Relaxed structures from a DFT study of an SnS-type monolayer of Si2STe (Si and S above, Si and Te below)

They can include metastable forms, forms that only their symmetry keeps from distorting, and reference structures, such as a clean host or a free molecule. Many lattices were held, and may come from another functional.

A free-standing sheet (1 S, 2 Si and 1 Te atoms), relaxed in r2SCAN+rVV10 with the lattice free:
4
Lattice="4.6075 0 0 0 3.7062 0 0 0 17" pbc="T T F"
Te 4.522 0 7.212
Si 2.656 1.853 7.375
S 2.182 1.853 9.586
Si 0.693 0 9.788

A free-standing sheet (1 S, 2 Si and 1 Te atoms), relaxed in r2SCAN+rVV10:
4
Lattice="4.6075 0 0 0 3.7062 0 0 0 17" pbc="T T F"
Te 0.209 0 7.084
Si 2.513 1.853 7.525
Si 0.209 0 9.667
S 2.513 1.853 9.684

A free-standing sheet (1 S, 2 Si and 1 Te atoms), relaxed in r2SCAN+rVV10:
4
Lattice="4.6075 0 0 0 3.7062 0 0 0 17" pbc="T T F"
Te 4.522 0 7.2
Si 2.657 1.853 7.362
S 2.182 1.853 9.573
Si 0.692 3.706 9.775

A free-standing sheet (1 S, 2 Si and 1 Te atoms), relaxed in r2SCAN+rVV10:
4
Lattice="4.6075 0 0 0 3.7062 0 0 0 17" pbc="T T F"
Te 0.18 0 7.166
Si 2.159 1.853 7.369
S 2.305 1.853 9.632
Si 0.801 0 9.794

A free-standing sheet (1 S, 2 Si and 1 Te atoms), relaxed in r2SCAN+rVV10:
4
Lattice="4.6075 0 0 0 3.7062 0 0 0 17" pbc="T T F"
Te 1.453 0 6.83
Si 2.786 1.853 8.303
Si 4.554 0 8.951
S 1.26 1.853 9.917

A free-standing sheet (1 S, 2 Si and 1 Te atoms), relaxed in r2SCAN+rVV10 with the lattice free:
4
Lattice="3.9649 0 0 0 3.9649 0 0 0 17" pbc="T T F"
Te 0.18 0 7.066
Si 2.163 1.982 7.507
Si 0.18 0 9.681
S 2.163 1.982 9.706

A free-standing sheet (1 S, 2 Si and 1 Te atoms), relaxed in r2SCAN+rVV10 with the lattice free:
4
Lattice="4.0385 0.0013 0 0.0013 4.0385 0 0 0 17" pbc="T T F"
Te 0.083 3.937 7.112
Si 2.229 2.046 7.455
Si 0.423 0.239 9.72
S 2.041 1.857 9.674

A free-standing sheet (1 S, 2 Si and 1 Te atoms), relaxed in r2SCAN+rVV10:
4
Lattice="4.6075 0 0 0 3.7062 0 0 0 17" pbc="T T F"
Te 0.209 3.613 7.099
Si 2.513 1.797 7.515
Si 0.209 0.423 9.68
S 2.513 1.579 9.666

A free-standing sheet (1 S, 2 Si and 1 Te atoms), relaxed in r2SCAN+rVV10 while held at one point of the path of reversal:
4
Lattice="4.6075 0 0 0 3.7062 0 0 0 17" pbc="T T F"
Te 1.349 0 6.962
Si 2.819 1.86 8.439
Si 0.074 3.685 9.143
S 1.203 1.867 10.08

A free-standing sheet (1 S, 2 Si and 1 Te atoms), relaxed in r2SCAN+rVV10:
4
Lattice="4.6075 0 0 0 3.7062 0 0 0 17" pbc="T T F"
Te 0.505 0 7.212
Si 2.37 1.853 7.375
S 2.845 1.853 9.586
Si 4.334 0 9.788

A free-standing sheet (1 S, 2 Si and 1 Te atoms), relaxed in r2SCAN with the lattice free:
4
Lattice="4.8114 0 0 0 3.6711 0 0 0 17" pbc="T T F"
Te 4.68 0 7.273
Si 2.811 1.836 7.354
S 2.247 1.836 9.558
Si 0.76 0 9.815

A free-standing sheet (1 S, 2 Si and 1 Te atoms), relaxed in r2SCAN:
4
Lattice="4.8114 0 0 0 3.6711 0 0 0 17" pbc="T T F"
Te 0.219 0 7.055
Si 2.624 1.836 7.506
Si 0.219 0 9.614
S 2.624 1.836 9.648

A free-standing sheet (1 S, 2 Si and 1 Te atoms), relaxed in r2SCAN:
4
Lattice="4.8114 0 0 0 3.6711 0 0 0 17" pbc="T T F"
Te 4.68 0 7.216
Si 2.812 1.836 7.297
S 2.247 1.836 9.502
Si 0.76 3.671 9.758

A free-standing sheet (1 S, 2 Si and 1 Te atoms), relaxed in r2SCAN:
4
Lattice="4.8114 0 0 0 3.6711 0 0 0 17" pbc="T T F"
Te 0.218 0 7.174
Si 2.167 1.836 7.286
S 2.4 1.836 9.566
Si 0.901 0 9.797

A free-standing sheet (1 S, 2 Si and 1 Te atoms), relaxed in r2SCAN:
4
Lattice="4.8114 0 0 0 3.6711 0 0 0 17" pbc="T T F"
Te 1.534 0 6.85
Si 2.88 1.836 8.298
Si 4.78 0 8.961
S 1.303 1.836 9.892

A free-standing sheet (1 S, 2 Si and 1 Te atoms), relaxed in r2SCAN with the lattice free:
4
Lattice="3.9799 0 0 0 3.9799 0 0 0 17" pbc="T T F"
Te 0.181 0 7.035
Si 2.171 1.99 7.473
Si 0.181 0 9.645
S 2.171 1.99 9.671

A free-standing sheet (1 S, 2 Si and 1 Te atoms), relaxed in r2SCAN with the lattice free:
4
Lattice="4.0613 0.0007 0 0.0007 4.0613 0 0 0 17" pbc="T T F"
Te 0.078 3.954 7.084
Si 2.243 2.058 7.419
S 2.047 1.862 9.636
Si 0.434 0.249 9.686

A free-standing sheet (1 S, 2 Si and 1 Te atoms), relaxed in r2SCAN:
4
Lattice="4.8114 0 0 0 3.6711 0 0 0 17" pbc="T T F"
Te 0.219 3.659 7.067
Si 2.624 1.717 7.499
Si 0.219 0.467 9.624
S 2.624 1.499 9.634

A free-standing sheet (1 S, 2 Si and 1 Te atoms), relaxed in r2SCAN while held at one point of the path of reversal:
4
Lattice="4.8114 0 0 0 3.6711 0 0 0 17" pbc="T T F"
Te 1.424 0 6.984
Si 2.911 1.836 8.426
Si 0.09 0 9.154
S 1.261 1.835 10.058

A free-standing sheet (1 S, 2 Si and 1 Te atoms), relaxed in r2SCAN:
4
Lattice="4.8114 0 0 0 3.6711 0 0 0 17" pbc="T T F"
Te 0.569 0 7.229
Si 2.438 1.836 7.31
S 3.002 1.836 9.514
Si 4.489 0 9.771

A free-standing sheet (1 S, 2 Si and 1 Te atoms), relaxed in PBEsol with the lattice free:
4
Lattice="4.1689 0 0 0 3.815 0 0 0 17" pbc="T T F"
Te 0.034 0 7.118
Si 2.324 1.907 7.466
Si 0.529 0 9.73
S 2.04 1.907 9.686

A free-standing sheet (1 S, 2 Si and 1 Te atoms), relaxed in PBEsol:
4
Lattice="4.1689 0 0 0 3.815 0 0 0 17" pbc="T T F"
Te 0.189 0 7.151
Si 2.274 1.907 7.601
Si 0.189 0 9.751
S 2.274 1.907 9.802

A free-standing sheet (1 S, 2 Si and 1 Te atoms), relaxed in PBEsol:
4
Lattice="4.1689 0 0 0 3.815 0 0 0 17" pbc="T T F"
Te 0.034 0 7.194
Si 2.324 1.907 7.542
Si 0.529 0 9.806
S 2.039 1.907 9.762

A free-standing sheet (1 S, 2 Si and 1 Te atoms), relaxed in PBEsol:
4
Lattice="4.1689 0 0 0 3.815 0 0 0 17" pbc="T T F"
Te 1.271 0 6.782
Si 2.556 1.907 8.272
Si 4.105 0 8.973
S 1.164 1.907 9.972

A free-standing sheet (1 S, 2 Si and 1 Te atoms), relaxed in PBEsol with the lattice free:
4
Lattice="3.9148 0 0 0 3.9148 0 0 0 17" pbc="T T F"
Te 0.178 0 7.138
Si 2.135 1.957 7.602
Si 0.178 0 9.756
S 2.135 1.957 9.808

A free-standing sheet (1 S, 2 Si and 1 Te atoms), relaxed in PBEsol with the lattice free:
4
Lattice="3.9647 0.0083 0 0.0083 3.9647 0 0 0 17" pbc="T T F"
Te 0.113 3.889 7.169
Si 2.181 2.001 7.565
Si 0.375 0.196 9.782
S 2.033 1.854 9.787

A free-standing sheet (1 S, 2 Si and 1 Te atoms), relaxed in PBEsol:
4
Lattice="4.1689 0 0 0 3.815 0 0 0 17" pbc="T T F"
Te 0.189 3.72 7.169
Si 2.274 1.904 7.577
Si 0.189 0.28 9.771
S 2.274 1.726 9.787

A free-standing sheet (1 S, 2 Si and 1 Te atoms), relaxed in PBEsol while held at one point of the path of reversal:
4
Lattice="4.1689 0 0 0 3.815 0 0 0 17" pbc="T T F"
Te 0.161 0 7.156
Si 2.337 1.907 7.592
Si 0.29 0 9.76
S 2.139 1.907 9.796

A free-standing sheet (1 S, 2 Si and 1 Te atoms), relaxed in PBEsol while held at one point of the path of reversal:
4
Lattice="4.1689 0 0 0 3.815 0 0 0 17" pbc="T T F"
Te 0.189 3.72 7.186
Si 2.274 1.903 7.593
Si 0.189 0.283 9.789
S 2.274 1.724 9.803

A free-standing sheet (1 S, 2 Si and 1 Te atoms), relaxed in LDA with the lattice free:
4
Lattice="4.1285 0 0 0 3.7962 0 0 0 17" pbc="T T F"
Te 0.037 0 7.121
Si 2.301 1.898 7.467
Si 0.517 0 9.732
S 2.024 1.898 9.68

A free-standing sheet (1 S, 2 Si and 1 Te atoms), relaxed in LDA:
4
Lattice="4.1285 0 0 0 3.7962 0 0 0 17" pbc="T T F"
Te 0.188 0 7.155
Si 2.252 1.898 7.596
Si 0.188 0 9.752
S 2.252 1.898 9.791

A free-standing sheet (1 S, 2 Si and 1 Te atoms), relaxed in LDA:
4
Lattice="4.1285 0 0 0 3.7962 0 0 0 17" pbc="T T F"
Te 0.038 0 7.194
Si 2.301 1.898 7.541
Si 0.517 0 9.805
S 2.024 1.898 9.754

A free-standing sheet (1 S, 2 Si and 1 Te atoms), relaxed in LDA:
4
Lattice="4.1285 0 0 0 3.7962 0 0 0 17" pbc="T T F"
Te 1.253 0 6.788
Si 2.537 1.898 8.268
Si 4.062 0 8.979
S 1.157 1.898 9.966

A free-standing sheet (1 S, 2 Si and 1 Te atoms), relaxed in LDA with the lattice free:
4
Lattice="3.893 0 0 0 3.893 0 0 0 17" pbc="T T F"
Te 0.177 0 7.143
Si 2.123 1.947 7.598
Si 0.177 0 9.757
S 2.123 1.947 9.796

A free-standing sheet (1 S, 2 Si and 1 Te atoms), relaxed in LDA with the lattice free:
4
Lattice="3.9385 0.0068 0 0.0068 3.9385 0 0 0 17" pbc="T T F"
Te 0.112 3.865 7.172
Si 2.166 1.987 7.562
Si 0.369 0.19 9.783
S 2.022 1.843 9.776

A free-standing sheet (1 S, 2 Si and 1 Te atoms), relaxed in LDA:
4
Lattice="4.1285 0 0 0 3.7962 0 0 0 17" pbc="T T F"
Te 0.188 3.703 7.172
Si 2.252 1.898 7.573
Si 0.188 0.269 9.772
S 2.252 1.722 9.777

A free-standing sheet (1 S, 2 Si and 1 Te atoms), relaxed in LDA while held at one point of the path of reversal:
4
Lattice="4.1285 0 0 0 3.7962 0 0 0 17" pbc="T T F"
Te 0.157 0 7.16
Si 2.313 1.898 7.587
Si 0.29 0 9.761
S 2.119 1.898 9.785

A free-standing sheet (1 S, 2 Si and 1 Te atoms), relaxed in LDA while held at one point of the path of reversal:
4
Lattice="4.1285 0 0 0 3.7962 0 0 0 17" pbc="T T F"
Te 0.187 3.703 7.187
Si 2.252 1.898 7.588
Si 0.187 0.27 9.787
S 2.252 1.721 9.791

A free-standing sheet (4 S, 8 Si and 4 Te atoms), loosely relaxed in r2SCAN+rVV10:
16
Lattice="9.215 0 0 0 7.4124 0 0 0 17" pbc="T T F"
Te 8.673 4.076 6.244
Te 7.581 0.058 6.704
Te 3.639 6.983 6.744
Te 3.772 3.076 7.014
Si 6.892 5.165 8.035
Si 0.583 4.783 8.352
Si 6.614 1.229 8.707
Si 1.899 2.95 8.701
Si 2.01 6.609 8.675
Si 5.117 6.707 8.783
Si 5.494 3.34 8.874
Si 0.819 1.099 9.366
S 8.208 5.026 9.761
S 3.523 6.125 10.153
S 8.1 1.196 10.295
S 2.268 2.16 10.641

A free-standing sheet (3 S, 6 Si and 3 Te atoms), loosely relaxed in r2SCAN+rVV10:
12
Lattice="13.8225 0 0 0 3.7062 0 0 0 17" pbc="T T F"
Te 0.447 3.209 6.461
Te 6.351 3.177 6.907
Te 10.316 3.212 7.111
Si 0.194 1.354 8.18
S 3.347 1.4 8.434
Si 11.64 1.351 8.388
Si 4.611 3.24 8.676
Si 8.861 1.689 8.966
Si 7.476 3.53 9.155
Si 1.683 1.368 10.064
S 10.596 1.45 10.255
S 5.731 3.373 10.467
